First-principles data

At the PET-MAD-S 1.6 (machine-learned potential) level, LuPdSi in P63/mmc shows a ΔE_f of -0.96 eV/atom.
At the HSE level, InGa2P2As in Cm (remark: doubtful: it includes the strain energy of another functional's geometry) shows a ΔE_f of -0.43 eV/atom.
At the HSE level, CuIn2PSe2 in I-4m2 shows a ΔE_f of -0.51 eV/atom.
According to GGA-PBEsol, HfTaAg in P4/nmm has a ΔE_f of -0.07 eV/atom.